r²SCAN predicts that F impurity at the bcc-Mo Σ11(113)[1-10] STGB (most stable interstitial site, one solute atom per 0.99 nm²) (remark: this method missed its lab check) has a dopant or impurity segregation energy, bulk Mo substitutional site as zero (negative if trapped) of -2.75 eV.